{"compound": "gaseous Sn(allyl)2", "system": "name: bis(allyl)tin", "method": "binary-encounter-Bethe (BEB) theory on Hartree-Fock orbitals with an ωB97M-V threshold", "remark": "this method missed its lab check", "peak total electron-impact ionization cross section [Å²]": 19.4}